## hexagonal Mg2Au in No. 189
r²SCAN results
hyperbolic bandwidth: 0.00 eV
mean ε2 over 800–2500 nm (interband only, no Drude term): 51

## Li2MgMn3O8 in P4332
r2SCAN+U results
NV (300 K): 9.7e+20 per cm³
valence-band separation Ev1 − Ev2 within the VBM spin channel: 0.00 eV
absolute energy difference between the majority- and minority-spin VBMs: 0.34 eV

## Ta3Nb3B4 in Amm2
r²SCAN results
second-order elastic constant C44: 213 GPa
second-order elastic constant C55: 199 GPa
second-order elastic constant C66: 198 GPa

## tetragonal ScRu4Sn3 in No. 139
r²SCAN results
real permittivity ε′ at 633 nm: 11
imaginary dielectric function ε2(633 nm): 19